Simulation summary

## AgAl [R-3m]
DFT (r2SCAN) results
absorption cross section per particle volume (C_abs/V) for a small sphere immersed in water, 400 to 700 nm: 8.0 μm²/μm³
absorption cross section per particle volume (C_abs/V) for a small sphere immersed in water, 700 to 1350 nm: 2.1 μm²/μm³